First-principles data

Compound & Space group & Functional & Result \\
\hline
C6H6N4O4 & Cc, No. 9 & r²SCAN+rVV10 shifted to the HSE06 gap & principal refractive index at 589 nm (27° from a) 1.61; refractive index n for 589 nm light polarised at 60° to the c axis 2.72; refractive index nb at 589 nm 3.47 \\
SiSeS & P21/c, No. 14 & r²SCAN+rVV10 shifted to the HSE06 gap & real part of the refractive index for E ∥ a at 589 nm 2.23; refractive index nb at 589 nm 2.38; refractive index at 589 nm normal to the ab plane 2.47 \\
ScPO4 & P6422, No. 181 & r²SCAN shifted to the HSE06 gap & refractive index perpendicular to the c axis at 589 nm 1.55; refractive index for 589 nm light polarised parallel to the c-axis 1.56 \\
C5H5N3OS & P21/c, No. 14 & r²SCAN+rVV10 shifted to the HSE06 gap & principal refractive index at 589 nm (39° from a) 1.54; refractive index nb at 589 nm 1.89; refractive index n for 589 nm light polarised at 34° to the c axis 2.00 \\
HgRhF6 & R-3, No. 148 & r²SCAN shifted to the HSE06 gap & refractive index perpendicular to the c axis at 589 nm 1.92; refractive index for 589 nm light polarised parallel to the c-axis 2.12 \\
Y3InO6 & R-3 & r²SCAN shifted to the HSE06 gap & refractive index perpendicular to the c axis at 589 nm 1.93; refractive index for 589 nm light polarised parallel to the c-axis 1.92 \\
Cs2RbPtO2 & Pnnm, No. 58 & r²SCAN+rVV10 shifted to the HSE06 gap & real part of the refractive index for E ∥ a at 589 nm 1.86; refractive index nb at 589 nm 1.93; refractive index for 589 nm light polarised parallel to the c-axis 1.89 \\
Cs2TlP & Imm2, No. 44 & r²SCAN+rVV10 shifted to the HSE06 gap & real part of the refractive index for E ∥ a at 589 nm 2.83; refractive index nb at 589 nm 1.89; refractive index for 589 nm light polarised parallel to the c-axis 3.15 \\
Cu3AuS2 & P1, No. 1 & r²SCAN shifted to the HSE06 gap & principal refractive index at 589 nm (35° from a) 3.22; refractive index n for 589 nm light polarised at 27° to the c axis 3.63; refractive index at 589 nm in a direction 48° from the b axis 4.09 \\
HgAl2Po4 & I-4 & r²SCAN+rVV10 shifted to the HSE06 gap & refractive index perpendicular to the c axis at 589 nm 4.28; refractive index for 589 nm light polarised parallel to the c-axis 4.29 \\
NASICON-type AgZr2(PO4)3 & - & r²SCAN shifted to the HSE06 gap & refractive index perpendicular to the c axis at 589 nm 1.70; refractive index for 589 nm light polarised parallel to the c-axis 1.73 \\
CaIn2F8 & C2/m, No. 12 & r²SCAN shifted to the HSE06 gap & refractive index nb at 589 nm 1.46; refractive index n for 589 nm light polarised at 30° to the c axis 1.46; principal refractive index at 589 nm (17° from a) 1.49 \\